Calculations on the Ti_{Ga}-Si_{Ga} complex in beta-Ga2O3 (C2/m) (charge +1, spin 1/2, on the Ga site with 4 O at a mean 1.84 Å and the Ga site with 6 O at a mean 2.00 Å, about Cs symmetry, nucleus: Ga with 4 O at 1.83 to 1.87 Å, 3.46 Å from the atom with the most spin, mean of 2 alike) with HSE06 yield an e²qQ/h for ⁶⁹Ga of 14.2 MHz, a quadrupole asymmetry parameter of 0.62 and an integrated spin magnetization in the atom's Voronoi volume of 0.000 electrons.